crystal & system & theory & remark & anharmonic frequency (Morse estimate) [cm^-1] \\
\hline
alpha-cristobalite SiO$_2$ (101) surface carrying 4.9 × 10¹⁴ single silanols/cm² & band of the O-H stretch of weakly hydrogen-bonded OH bonded to Si (the lower in wavenumber of 2 such; 2 modes per cell) at the reacting site before the step O-H* + MoCl5 → O-MoCl4* + HCl, A$_{cell}$ = 1.6 nm² & r2SCAN+rVV10 & such values missed their lab check in r2SCAN+rVV10; rough for a hydrogen-bonded group & 3499 \\